4H-SiC, Mg_{Si}-P_{C} complex, 4H polytype, charge 0, spin 1/2, on the quasi-cubic site of C and the quasi-cubic site of Si, about Cs symmetry, nucleus: Si with 3 C at 1.86 to 1.88 Å and 1 P at 2.15 Å, 5.21 Å from the atom with the most spin by PBEsol on HSE06 geometries (remark: the isotropic part lacks core polarization) → isotropic ²⁹Si hyperfine coupling a -2.99 MHz, axial ²⁹Si hyperfine coupling b (A∥ = a + 2b) -2.13 MHz
diamond cubic Si, Au_{Si}-Na_{i} complex, charge +1, spin 1/2, about Cs symmetry, nucleus: Si with 4 Si at 2.35 to 2.36 Å, 3.77 Å from the atom with the most spin, mean of 2 alike by r2SCAN on HSE06 geometries (remark: the ground state is unsure; the isotropic part lacks core polarization) → isotropic ²⁹Si hyperfine coupling a -19.1 MHz, axial ²⁹Si hyperfine coupling b (A∥ = a + 2b) -4.55 MHz